Simulation summary

gas-phase reaction e + OsH3 → OsH2 + H⁺ + 2e by ωB97M-V//ωB97X-D3(BJ) (remark: not checked against measurements) => 0 K thermochemical limit for the reaction 16.42 eV